Calculated properties

Q: What does hybrid DFT (HSE06) give for MgSnS2 in #129 (in the MgSnSe2 lattice)?
A: The reflectivity R(λ = 589 nm) is 35.34 %, the real part of the complex refractive index at 589 nm is 3.759, the real part of the complex refractive index at 193 nm is 1.902 and the extinction coefficient k at 193 nm is 1.689.